DFT results

Task: estimate the GGA-PBEsol result for MnFe₅GeGa in Amm2 (uniaxially strained by +1% along [010]).
Answer: electronic density of states near the Fermi level (within about 0.2 eV) 0.848 states/eV per atom, spin polarisation in the vicinity of the Fermi level 13.36 %, maximum spin magnetic moment on a single atom 2.177 μ_B, strain energy 0.711 meV per atom and uniaxial stress σ (positive in tension) 1.951 GPa

Q: What does MACE-MPA-0 (machine-learned potential) give for intermetallic CsLiIn₄Bi₂ in P3m1?
A: The softest optical mode frequency at q = 0 (negative if unstable) is 24.33 cm^-1.

Q: What does HSE06 give for stannite silver zinc tin sulfide (remark: doubtful: it includes the strain energy of another functional's geometry)?
A: The ΔH_f is -0.47 eV/atom.

Q: What does r²SCAN give for ZrFeCo4 in F-43m (-3.6% biaxial strain in the (001) plane)?
A: The V/N is 12.5 A^3/atom.

Q: What does HLE17 give for 2H-tungsten ditelluride (uniaxially strained by -0.75% along [112̄0])?
A: The median of the energy distribution of optical transitions is 3.224 eV.

Q: What does r²SCAN give for Al₅N₂Sb₃ in Cm?
A: The d_avg (Al site to first-shell neighbours) is 2.190 Å.

Task: estimate the HSE06 result for intermetallic OsGa₂ in Fddd.
Answer: theoretical density 12.90 g/cm^3, average nearest-neighbor distance 2.570 Å, lattice parameter along the a axis 4.722 Å, b 8.249 Å, lattice parameter c 8.716 Å and average distance from the Os site to its 10 nearest neighbors 2.671 Å

Task: estimate the r²SCAN result for intermetallic MnAu₅ in Pmmn (non-spin-polarized) (remark: doubtful: two programs disagree under PBEsol).
Answer: index of refraction n for 589 nm light 3.099 and index of refraction n for 193 nm light 1.368